First-principles data

HfNi2Si2 (I4/mmm), K substituting for Hf, 1 in 5
functional: SG4
substitution energy: 4.43 eV

CaMg2Y3 (P4/mmm), Mg-site Cd, 1-in-8 replacement
functional: DFT-PBEsol
substitution energy: -0.50 eV

BaIrGe3 (I4mm), Ge-site As (4-fold site), 1-in-15 replacement
functional: PET-OMAD-S (machine-learned potential)
substitution energy: -0.26 eV

W2FeB2 (P4/mbm), B-site Al, 1-in-12 replacement
functional: hybrid DFT (HSE06)
remark: doubtful: it includes the strain energy of another functional's geometry
substitution energy: 3.05 eV